DFT results

- 4H-SiC, complex formed by vanadium incorporated on the Si sublattice and the F interstitial, 4H polytype, charge -1, spin 1/2, on the hexagonal site of Si, about Cs symmetry, nucleus: Si with 4 C at 1.84 to 1.89 Å, 3.11 Å from the atom with the most spin, mean of 2 alike: HSE (remark: a mean over unlike nuclei or directions; the isotropic part lacks core polarization) ²⁹Si principal hyperfine coupling constant (smallest in magnitude) -15.6 MHz, intermediate-magnitude principal value of the ²⁹Si hyperfine tensor -16.0 MHz, largest-magnitude principal value of the ²⁹Si hyperfine tensor -18.8 MHz